* amorphous form of Ga2O3, O atom (neighbours Ga at 1.84 Å (which has 4 O), Ga at 1.86 Å (4 O), Ga at 1.91 Å (5 O)), defect-free, quenched sample 1, 1 eV broadening, energy scale calibrated to ZnO's measured peak: r2SCAN with a full core hole (remark: such values missed their lab check; a learned potential made the glass) O K-edge absorption onset at a cross section of 0.25 Mb 532.96 eV, absorption-weighted mean photon energy ⟨E⟩ at the O K edge from 528 to 548 eV 538.85 eV, position of the 1st of 2 absorption peaks at the O K edge 535.5 eV, energy of the 2nd of 2 maxima in the oxygen K-edge X-ray absorption spectrum 539.2 eV
* amorphous In-Ga-Zn-O (In:Ga:Zn = 2:1:2), O atom (neighbours Ga at 1.85 Å (which has 4 O), Ga at 1.92 Å (5 O), Zn at 1.99 Å (4 O)), defect-free, quenched sample 3, 1 eV broadening, energy scale calibrated to ZnO's measured peak: LAK with a full core hole on r2SCAN geometries (remark: such values missed their lab check; a learned potential made the glass) O K-edge absorption onset at a cross section of 0.25 Mb 532.20 eV, absorption-weighted mean photon energy ⟨E⟩ at the O K edge from 528 to 548 eV 538.82 eV, position of the 1st of 4 absorption peaks at the O K edge 534.6 eV, energy of the 2nd of 4 maxima in the oxygen K-edge X-ray absorption spectrum 536.5 eV, O K-edge XANES peak position (peak 3 of 4) 540.7 eV, X-ray absorption peak energy E_p (O K edge, 4th of 4 peaks) 546.5 eV
* amorphous InGaZnO4 of low density (4.75 g/cm³), O atom (neighbours Zn at 1.83 Å (which has 3 O), Ga at 1.88 Å (4 O), In at 2.08 Å (4 O); 3.21 Å from the defect) at an O vacancy (charge +2; the missing O was bonded to 2 In and 1 Zn; nearest metals Zn at 2.4 Å, Zn at 2.8 Å, In at 2.9 Å, Ga at 3.9 Å and Zn at 4.0 Å), 1 eV broadening, energy scale calibrated to ZnO's measured peak: LAK with a full core hole on r2SCAN geometries (remark: such values missed their lab check; a learned potential made the glass; includes a lasting rearrangement of the glass) O K-edge absorption onset at a cross section of 0.25 Mb 531.67 eV, absorption-weighted mean photon energy ⟨E⟩ at the O K edge from 528 to 548 eV 538.73 eV, position of the 1st of 4 absorption peaks at the O K edge 532.7 eV, energy of the 2nd of 4 maxima in the oxygen K-edge X-ray absorption spectrum 536.7 eV, O K-edge XANES peak position (peak 3 of 4) 542.2 eV, X-ray absorption peak energy E_p (O K edge, 4th of 4 peaks) 546.3 eV
* amorphous indium-zinc oxide (1:3 In:Zn), O atom (neighbours Zn at 1.85 Å (which has 4 O), Zn at 1.86 Å (4 O), In at 2.02 Å (6 O); 3.45 Å from the defect) at an O vacancy (charge +2; the missing O was bonded to 4 Zn; nearest metals Zn at 2.4 Å, Zn at 2.5 Å, Zn at 2.6 Å, Zn at 2.6 Å and Zn at 3.3 Å), 1 eV broadening, energy scale calibrated to ZnO's measured peak: r2SCAN with half a core hole (remark: such values missed their lab check; a learned potential made the glass; includes a lasting rearrangement of the glass) O K-edge absorption onset at a cross section of 0.25 Mb 531.29 eV, absorption-weighted mean photon energy ⟨E⟩ at the O K edge from 528 to 548 eV 539.09 eV, position of the 1st of 4 absorption peaks at the O K edge 534.4 eV, energy of the 2nd of 4 maxima in the oxygen K-edge X-ray absorption spectrum 536.5 eV, O K-edge XANES peak position (peak 3 of 4) 539.3 eV, X-ray absorption peak energy E_p (O K edge, 4th of 4 peaks) 543.3 eV
* amorphous indium-gallium oxide (1:1 In:Ga), O atom (neighbours Ga at 1.84 Å (which has 4 O), In at 2.08 Å (6 O), In at 2.10 Å (5 O); 2.47 Å from the defect) at an O vacancy (charge 0; the missing O was bonded to 3 In and 1 Ga; nearest metals Ga at 1.7 Å, In at 2.0 Å, In at 2.5 Å, In at 2.7 Å and In at 3.2 Å), 1 eV broadening, energy scale calibrated to ZnO's measured peak: r2SCAN with half a core hole (remark: such values missed their lab check; a learned potential made the glass; it may ionize in a larger cell) O K-edge absorption onset at a cross section of 0.25 Mb 531.70 eV, absorption-weighted mean photon energy ⟨E⟩ at the O K edge from 528 to 548 eV 538.58 eV, position of the 1st of 2 absorption peaks at the O K edge 533.2 eV, energy of the 2nd of 2 maxima in the oxygen K-edge X-ray absorption spectrum 538.1 eV
* amorphous In-Ga-Zn-O (In:Ga:Zn = 4:2:3), O atom (neighbours Ga at 1.86 Å (which has 4 O), Ga at 1.87 Å (4 O), In at 2.18 Å (6 O)), defect-free, quenched sample 3, 1 eV broadening, energy scale calibrated to ZnO's measured peak: r2SCAN with a full core hole (remark: such values missed their lab check; a learned potential made the glass) O K-edge absorption onset at a cross section of 0.25 Mb 532.45 eV, absorption-weighted mean photon energy ⟨E⟩ at the O K edge from 528 to 548 eV 538.66 eV, position of the 1st of 3 absorption peaks at the O K edge 534.8 eV, energy of the 2nd of 3 maxima in the oxygen K-edge X-ray absorption spectrum 538.3 eV, O K-edge XANES peak position (peak 3 of 3) 544.6 eV
* amorphous form of In2O3, O atom (neighbours In at 2.03 Å (which has 5 O), In at 2.19 Å (6 O), In at 2.21 Å (6 O), In at 2.22 Å (5 O); 2.58 Å from the defect) at an O vacancy (charge +2; the missing O was bonded to 4 In; nearest metals In at 1.9 Å, In at 2.3 Å, In at 2.6 Å, In at 2.8 Å and In at 3.0 Å), 1 eV broadening, energy scale calibrated to ZnO's measured peak: r2SCAN with half a core hole (remark: such values missed their lab check; a learned potential made the glass) O K-edge absorption onset at a cross section of 0.25 Mb 531.99 eV, absorption-weighted mean photon energy ⟨E⟩ at the O K edge from 528 to 548 eV 538.12 eV, position of the 1st of 3 absorption peaks at the O K edge 534.6 eV, energy of the 2nd of 3 maxima in the oxygen K-edge X-ray absorption spectrum 536.7 eV, O K-edge XANES peak position (peak 3 of 3) 540.4 eV
* amorphous In-Ga-Zn-O (In:Ga:Zn = 1:3:2), O atom (neighbours Ga at 1.82 Å (which has 4 O), Ga at 1.91 Å (6 O), Zn at 2.00 Å (5 O)), defect-free, quenched sample 1, 1 eV broadening, energy scale calibrated to ZnO's measured peak: r2SCAN with half a core hole (remark: such values missed their lab check; a learned potential made the glass) O K-edge absorption onset at a cross section of 0.25 Mb 532.54 eV, absorption-weighted mean photon energy ⟨E⟩ at the O K edge from 528 to 548 eV 539.29 eV, position of the 1st of 3 absorption peaks at the O K edge 535.5 eV, energy of the 2nd of 3 maxima in the oxygen K-edge X-ray absorption spectrum 542.0 eV, O K-edge XANES peak position (peak 3 of 3) 547.3 eV
* amorphous In-Ga-Zn-O (In:Ga:Zn = 1:1:4), mean spectrum of 8 random O atoms, defect-free, quenched sample 2, 1 eV broadening, energy scale calibrated to ZnO's measured peak: r2SCAN with half a core hole (remark: such values missed their lab check; a learned potential made the glass) O K-edge absorption onset at a cross section of 0.25 Mb 532.00 eV, absorption-weighted mean photon energy ⟨E⟩ at the O K edge from 528 to 548 eV 538.78 eV, photon energy at the only peak of the oxygen K-edge X-ray absorption spectrum 536.7 eV
* amorphous In-Ga-Zn-O (In:Ga:Zn = 1:1:2), O atom (neighbours Zn at 2.03 Å (which has 4 O), Zn at 2.11 Å (4 O), In at 2.11 Å (6 O), In at 2.32 Å (6 O)), defect-free, quenched sample 4, 1 eV broadening, energy scale calibrated to ZnO's measured peak: r2SCAN with a full core hole (remark: such values missed their lab check; a learned potential made the glass) O K-edge absorption onset at a cross section of 0.25 Mb 531.49 eV, absorption-weighted mean photon energy ⟨E⟩ at the O K edge from 528 to 548 eV 538.11 eV, position of the 1st of 4 absorption peaks at the O K edge 533.4 eV, energy of the 2nd of 4 maxima in the oxygen K-edge X-ray absorption spectrum 536.9 eV, O K-edge XANES peak position (peak 3 of 4) 540.1 eV, X-ray absorption peak energy E_p (O K edge, 4th of 4 peaks) 545.6 eV
* amorphous In-Ga-Zn-O (In:Ga:Zn = 4:1:1), O atom (neighbours In at 2.08 Å (which has 5 O), In at 2.16 Å (6 O), In at 2.17 Å (6 O), In at 2.50 Å (6 O)), defect-free, quenched sample 2, 1 eV broadening, energy scale calibrated to ZnO's measured peak: r2SCAN with a full core hole (remark: such values missed their lab check; a learned potential made the glass) O K-edge absorption onset at a cross section of 0.25 Mb 531.29 eV, absorption-weighted mean photon energy ⟨E⟩ at the O K edge from 528 to 548 eV 538.21 eV, position of the 1st of 2 absorption peaks at the O K edge 533.5 eV, energy of the 2nd of 2 maxima in the oxygen K-edge X-ray absorption spectrum 538.8 eV
* amorphous indium-zinc oxide (1:1 In:Zn), O atom (neighbours Zn at 1.92 Å (which has 4 O), Zn at 1.95 Å (5 O), Zn at 1.98 Å (4 O), In at 2.09 Å (5 O)), defect-free, quenched sample 3, 1 eV broadening, energy scale calibrated to ZnO's measured peak: r2SCAN with a full core hole (remark: such values missed their lab check; a learned potential made the glass) O K-edge absorption onset at a cross section of 0.25 Mb 532.35 eV, absorption-weighted mean photon energy ⟨E⟩ at the O K edge from 528 to 548 eV 538.75 eV, photon energy at the only peak of the oxygen K-edge X-ray absorption spectrum 536.6 eV
* amorphous In-Ga-Zn-O (In:Ga:Zn = 2:1:1), O atom (neighbours Zn at 1.90 Å (which has 4 O), In at 2.09 Å (6 O), In at 2.15 Å (7 O)), defect-free, quenched sample 2, 1 eV broadening, energy scale calibrated to ZnO's measured peak: r2SCAN with half a core hole (remark: such values missed their lab check; a learned potential made the glass) O K-edge absorption onset at a cross section of 0.25 Mb 531.41 eV, absorption-weighted mean photon energy ⟨E⟩ at the O K edge from 528 to 548 eV 538.57 eV, position of the 1st of 4 absorption peaks at the O K edge 533.2 eV, energy of the 2nd of 4 maxima in the oxygen K-edge X-ray absorption spectrum 539.1 eV, O K-edge XANES peak position (peak 3 of 4) 543.3 eV, X-ray absorption peak energy E_p (O K edge, 4th of 4 peaks) 546.0 eV
* amorphous In-Ga-Zn-O (In:Ga:Zn = 3:1:2), O atom (neighbours Zn at 1.96 Å (which has 5 O), In at 2.05 Å (5 O), In at 2.07 Å (5 O)), defect-free, quenched sample 4, 1 eV broadening, energy scale calibrated to ZnO's measured peak: r2SCAN with half a core hole (remark: such values missed their lab check; a learned potential made the glass) O K-edge absorption onset at a cross section of 0.25 Mb 530.82 eV, absorption-weighted mean photon energy ⟨E⟩ at the O K edge from 528 to 548 eV 538.64 eV, position of the 1st of 3 absorption peaks at the O K edge 535.1 eV, energy of the 2nd of 3 maxima in the oxygen K-edge X-ray absorption spectrum 539.6 eV, O K-edge XANES peak position (peak 3 of 3) 547.0 eV
* amorphous In-Ga-Zn oxide (In:Ga:Zn = 3:1:1), O atom (neighbours Ga at 1.86 Å (which has 4 O), In at 2.12 Å (5 O), In at 2.37 Å (6 O); 2.2 Å from the defect) at an O vacancy (charge +2; the missing O was bonded to 2 In and 1 Ga; nearest metals Ga at 1.9 Å, In at 2.2 Å, In at 2.2 Å, In at 3.4 Å and In at 3.8 Å), 1 eV broadening, energy scale calibrated to ZnO's measured peak: r2SCAN with a full core hole (remark: such values missed their lab check; a learned potential made the glass; includes a lasting rearrangement of the glass) O K-edge absorption onset at a cross section of 0.25 Mb 531.34 eV, absorption-weighted mean photon energy ⟨E⟩ at the O K edge from 528 to 548 eV 538.32 eV, position of the 1st of 3 absorption peaks at the O K edge 533.3 eV, energy of the 2nd of 3 maxima in the oxygen K-edge X-ray absorption spectrum 542.6 eV, O K-edge XANES peak position (peak 3 of 3) 546.3 eV
* amorphous In-Ga-Zn oxide (In:Ga:Zn = 1:2:1), O atom (neighbours Ga at 1.79 Å (which has 4 O), In at 2.10 Å (5 O), In at 2.20 Å (6 O)), defect-free, quenched sample 1, 1 eV broadening, energy scale calibrated to ZnO's measured peak: r2SCAN with a full core hole (remark: such values missed their lab check; a learned potential made the glass) O K-edge absorption onset at a cross section of 0.25 Mb 531.31 eV, absorption-weighted mean photon energy ⟨E⟩ at the O K edge from 528 to 548 eV 538.76 eV, position of the 1st of 2 absorption peaks at the O K edge 534.2 eV, energy of the 2nd of 2 maxima in the oxygen K-edge X-ray absorption spectrum 540.1 eV